Task: estimate the DFT-r2SCAN result for ordered Ta0.25Nb0.75P [C2, #5] (+2.25% strain along the [100] axis, no transverse cell relaxation).
Answer: nearest-neighbor distance averaged over all atoms 2.540 Å, minimum first-shell distance around Nb 2.540 Å and longest Nb bond length in the first coordination shell 2.591 Å

Task: estimate the DFT-PBEsol result for GaScO3 [R-3c, #167] (lattice fixed to that of InScO3).
Answer: nearest-neighbor distance averaged over all atoms 1.911 Å and mean bond length between the Ga site and its 3 nearest neighbours 1.846 Å

Task: estimate the DFT-r2SCAN result for ordered GaP0.5Sb0.5 [P4/mmm, #123] (lattice fixed to that of In2PSb).
Answer: nearest-neighbor distance averaged over all atoms 2.907 Å and mean bond length between the Ga site and its 6 nearest neighbours 2.914 Å

Q: What does DFT-PBEsol give for a two-dimensional crystal of PdNb2S6 (both in-plane lattice constants changed by -2%)?
A: The nearest-neighbor distance averaged over all atoms is 2.378 Å, the thickness between the outermost atoms is 3.730 Å, the minimum first-shell distance around S is 2.310 Å and the longest S bond length in the first coordination shell is 2.572 Å.

Task: estimate the DFT (LDA) result for a two-dimensional crystal of Bi3Sb3SeS2Te6 (both in-plane lattice constants changed by -0.8%).
Answer: nearest-neighbor distance averaged over all atoms 2.898 Å, thickness between the outermost atoms 7.361 Å, minimum first-shell distance around Sb 2.953 Å and longest Sb bond length in the first coordination shell 3.115 Å

Q: What does DFT-PBE give for ordered Sn0.1Si0.9 [R3m, #160] (+0.75% shear, axes [11-20] and [0001])?
A: The nearest-neighbor distance averaged over all atoms is 2.382 Å, the minimum first-shell distance around Si is 2.349 Å and the longest Si bond length in the first coordination shell is 2.612 Å.

Task: estimate the DFT-PBEsol result for a two-dimensional crystal of ordered MnSe0.75Te0.25 (uniaxial Δa/a0 = +1.5% at fixed transverse dimensions, with a the shortest lattice vector).
Answer: nearest-neighbor distance averaged over all atoms 2.363 Å, thickness between the outermost atoms 3.298 Å, minimum first-shell distance around Se 2.334 Å and longest Se bond length in the first coordination shell 2.370 Å

Task: estimate the DFT-PBE result for LaScAlN3 [I4mm] (on the lattice of YScAlN3).
Answer: nearest-neighbor distance averaged over all atoms 1.965 Å and mean bond length between the La site and its 6 nearest neighbours 2.384 Å